Ti<sub>2</sub>CN in P4/mmm by r²SCAN+rVV10 → polycrystalline shear wave velocity 6.418 km/s, Debye temperature (elastic) 988.1 K
ScIn2Al3Mg3O12 in Cm by SevenNet-0 (machine-learned potential) → polycrystalline shear wave velocity 3.762 km/s, Debye temperature (elastic) 557.7 K
ordered Hf<sub>0.5</sub>Zr<sub>0.5</sub>SiS in Imma by PET-OMat-S+D3(BJ) (machine-learned potential) → polycrystalline shear wave velocity 3.937 km/s, Debye temperature (elastic) 509.6 K
AgBiO<sub>2</sub> in Pmc2<sub>1</sub> by GGA-PBE → polycrystalline shear wave velocity 1.203 km/s, Debye temperature (elastic) 157.6 K
ordered CdSe<sub>0.5</sub>S<sub>0.5</sub> in P-4m2 by GGA-PBEsol → polycrystalline shear wave velocity 1.760 km/s, Debye temperature (elastic) 198.1 K
Ti<sub>4</sub>PdPt<sub>3</sub>Sn<sub>3</sub>Si in R3m by PET-OMAD-S (machine-learned potential) → polycrystalline shear wave velocity 2.473 km/s, Debye temperature (elastic) 311.0 K
ordered Zn<sub>0.5</sub>Cd<sub>0.5</sub>Ge<sub>0.5</sub>Si<sub>0.5</sub>O<sub>3</sub> in Pc by MACE-MPA-0 (machine-learned potential) → polycrystalline shear wave velocity 4.027 km/s, Debye temperature (elastic) 627.3 K
GdCoNi4 in Cmmm by PET-OMat-S (machine-learned potential) → polycrystalline shear wave velocity 2.695 km/s, Debye temperature (elastic) 374.3 K
Sn<sub>3</sub>Ge<sub>3</sub>Se<sub>2</sub>STe<sub>3</sub> in Cm by MACE-MPA-0 (machine-learned potential) → polycrystalline shear wave velocity 1.566 km/s, Debye temperature (elastic) 171.0 K
Y<sub>3</sub>LuO<sub>3</sub>S<sub>3</sub> in Pm by MACE-MPA-0 (machine-learned potential) → polycrystalline shear wave velocity 2.174 km/s, Debye temperature (elastic) 269.6 K
ordered Hf<sub>0.5</sub>Ti<sub>0.5</sub>S<sub>2</sub> in Pc by GGA-PBE → polycrystalline shear wave velocity 2.783 km/s, Debye temperature (elastic) 344.0 K
CdHg4ZnSe3Te3 in Cm by Stillinger-Weber (force field) → polycrystalline shear wave velocity 1.604 km/s, Debye temperature (elastic) 172.6 K
MgInAl10 in C2/m by MACE-MPA-0 (machine-learned potential) → polycrystalline shear wave velocity 2.576 km/s, Debye temperature (elastic) 331.6 K
Hf<sub>2</sub>CN in P4/mmm by DFT-LDA → polycrystalline shear wave velocity 3.918 km/s, Debye temperature (elastic) 570.0 K
PtIrPd2Ge2Si2 in Pm by MACE-MPA-0 (machine-learned potential) → polycrystalline shear wave velocity 2.330 km/s, Debye temperature (elastic) 311.2 K
Cs2Pd2PtSe4 in Fmmm by MACE-MPA-0 (machine-learned potential) → polycrystalline shear wave velocity 1.098 km/s, Debye temperature (elastic) 117.3 K
LaScBiAlO6 in R3 by MACE-MPA-0 (machine-learned potential) → polycrystalline shear wave velocity 2.772 km/s, Debye temperature (elastic) 390.9 K
ordered SiSe<sub>1.5</sub>S<sub>0.5</sub> in C2 by SevenNet-l3i5+D3(BJ) (machine-learned potential) → polycrystalline shear wave velocity 2.150 km/s, Debye temperature (elastic) 245.6 K
L12 AgPt<sub>3</sub> by GGA-PBE → polycrystalline shear wave velocity 1.865 km/s, Debye temperature (elastic) 248.3 K
TaWGe2Si2 in Cm by MACE-MPA-0 (machine-learned potential) → polycrystalline shear wave velocity 3.537 km/s, Debye temperature (elastic) 473.5 K
ordered K<sub>0.75</sub>Rb<sub>0.25</sub>TaO<sub>3</sub> in C2 by SevenNet-l3i5 (machine-learned potential) → polycrystalline shear wave velocity 2.214 km/s, Debye temperature (elastic) 289.7 K
Y<sub>4</sub>InCu<sub>3</sub> in Im-3m by SevenNet-l3i5 (machine-learned potential) → polycrystalline shear wave velocity 2.033 km/s, Debye temperature (elastic) 239.1 K
ordered Cs<sub>2</sub>Na<sub>0.5</sub>Li<sub>1.5</sub>SiO<sub>4</sub> in P1 by MACE-MPA-0 (machine-learned potential) → polycrystalline shear wave velocity 1.973 km/s, Debye temperature (elastic) 252.8 K
Ba<sub>4</sub>TiSn<sub>3</sub>O<sub>12</sub> in Im-3m by GGA-PBE → polycrystalline shear wave velocity 3.716 km/s, Debye temperature (elastic) 505.0 K